Crystal & Space group & Case & Theory & Remark & Result \\
\hline
Rh2Cu5 & P-1 & Pt substituting for Cu (next to 8 Cu and 4 Rh), 1 in 20 & HSE06 & - & mean density of states in a window of roughly ±0.4 eV centred on E$_{F}$ 0.527 states/eV per atom \\
Ca$_{3}$Ni$_{2}$Zn$_{2}$Sb$_{4}$ & P-3m1, no. 164 & neutral nickel monovacancy, supercell of 33 atoms & PBEsol & - & mean density of states in a window of roughly ±0.4 eV centred on E$_{F}$ 0.547 states/eV per atom; DOS spin polarization near E$_{F}$ -3.87 %; net magnetic moment of the simulation cell (spin only) 0.573 μB; largest on-site spin moment 0.082 μB \\
Zr2Ti3CrN6 & Amm2 & neutral Ti vacancy (site 3 of 3), 24-atom cell & r²SCAN & - & mean density of states in a window of roughly ±0.4 eV centred on E$_{F}$ 0.302 states/eV per atom; DOS spin polarization near E$_{F}$ 6.32 %; net magnetic moment of the simulation cell (spin only) 5.16 μB; largest on-site spin moment 2.736 μB \\
Mo4As3P & Pm & neutral P vacancy, 32-atom cell & PBEsol & - & mean density of states in a window of roughly ±0.4 eV centred on E$_{F}$ 0.647 states/eV per atom \\
Heusler LiNi$_{2}$Ge & Fm-3m, no. 225 & gold on the nickel site, sublattice concentration 1/16 & r²SCAN+rVV10 & - & mean density of states in a window of roughly ±0.4 eV centred on E$_{F}$ 0.569 states/eV per atom \\
CaY$_{2}$ZrP$_{4}$ & P2/m, no. 10 & titanium on the yttrium site (site 2 of 2), sublattice concentration 1/8 & PBEsol & - & mean density of states in a window of roughly ±0.4 eV centred on E$_{F}$ 0.184 states/eV per atom \\
Sr$_{3}$Ag$_{2}$ & R-3, no. 148 & neutral silver monovacancy, supercell of 30 atoms & PBEsol & - & mean density of states in a window of roughly ±0.4 eV centred on E$_{F}$ 0.763 states/eV per atom \\
molybdenum & Im-3m, no. 229 & scandium at a substitutional site, sublattice concentration 1/32 & HSE12s & doubtful & mean density of states in a window of roughly ±0.4 eV centred on E$_{F}$ 0.433 states/eV per atom \\
Zr2PtPdAlGa & Amm2 & - & SG4 & - & mean density of states in a window of roughly ±0.4 eV centred on E$_{F}$ 0.617 states/eV per atom \\
Sc2BiTe & R3m & - & r²SCAN+SOC & - & mean density of states in a window of roughly ±0.4 eV centred on E$_{F}$ 0.597 states/eV per atom \\
La$_{3}$Ru & Pnma, no. 62 & iron on the ruthenium site, sublattice concentration 1/8 & AM05 & - & mean density of states in a window of roughly ±0.4 eV centred on E$_{F}$ 1.141 states/eV per atom \\
Ti$_{2}$VC$_{3}$ & I4/mmm, no. 139 & - & BEEF-vdW & - & mean density of states in a window of roughly ±0.4 eV centred on E$_{F}$ 0.383 states/eV per atom \\
BaOsFeO$_{6}$ & P312, no. 149 & neutral fluorine at an interstitial site, supercell of 27 atoms & r²SCAN & doubtful: the cells may be in different spin or electronic states, so their differences needn't come from the stated change & mean density of states in a window of roughly ±0.4 eV centred on E$_{F}$ 0.207 states/eV per atom; DOS spin polarization near E$_{F}$ -51.78 %; net magnetic moment of the simulation cell (spin only) 3.002 μB \\
Sr2Ag3AlSn4 & P-4m2 & - & PBEsol & - & mean density of states in a window of roughly ±0.4 eV centred on E$_{F}$ 0.278 states/eV per atom \\
YSi2 & P6/mmm & As substituting for Si, 4.17% As & PBEsol & - & mean density of states in a window of roughly ±0.4 eV centred on E$_{F}$ 0.508 states/eV per atom \\
BaRh$_{2}$Ge$_{2}$ & I4/mmm, no. 139 & arsenic on the germanium site, doped with 10% arsenic & LDA & - & mean density of states in a window of roughly ±0.4 eV centred on E$_{F}$ 0.393 states/eV per atom \\
Zr3IrRhAuZn3 & P3 & neutral Rh-on-Zr antisite, 27-atom cell & HSEsol & - & mean density of states in a window of roughly ±0.4 eV centred on E$_{F}$ 0.467 states/eV per atom \\
CoPt$_{2}$Al & P4/mmm, no. 123 & neutral aluminum-on-platinum antisite defect, supercell of 32 atoms & PBEsol & - & mean density of states in a window of roughly ±0.4 eV centred on E$_{F}$ 1.016 states/eV per atom; DOS spin polarization near E$_{F}$ -58.32 %; net magnetic moment of the simulation cell (spin only) 11.97 μB; largest on-site spin moment 1.345 μB \\
RhAu$_{8}$ & I4/mmm, no. 139 & - & PBEsol & - & mean density of states in a window of roughly ±0.4 eV centred on E$_{F}$ 0.581 states/eV per atom \\
TiNbW4N6 & Pmm2, no. 25 & - & PBEsol & - & mean density of states in a window of roughly ±0.4 eV centred on E$_{F}$ 0.397 states/eV per atom \\
CoNi$_{2}$Cu & P4/mmm, no. 123 & neutral cobalt monovacancy, supercell of 32 atoms & SOGGA & - & mean density of states in a window of roughly ±0.4 eV centred on E$_{F}$ 1.082 states/eV per atom; DOS spin polarization near E$_{F}$ -56.66 %; net magnetic moment of the simulation cell (spin only) 20.51 μB; largest on-site spin moment 1.750 μB \\
LaRuCoB$_{2}$ & I-4m2, no. 119 & - & AM05 & - & mean density of states in a window of roughly ±0.4 eV centred on E$_{F}$ 0.479 states/eV per atom \\
niobium diselenide & P-6m2, no. 187 & strontium on the niobium site (site 1 of 3), sublattice concentration 1/12 & rVV10 & - & mean density of states in a window of roughly ±0.4 eV centred on E$_{F}$ 0.677 states/eV per atom \\
MnFeGe & P31m & Pb substituting for Ge (next to 6 Fe and 3 Mn), 1 in 9 & PBEsol & - & mean density of states in a window of roughly ±0.4 eV centred on E$_{F}$ 0.771 states/eV per atom; DOS spin polarization near E$_{F}$ -16.34 %; largest on-site spin moment 2.957 μB \\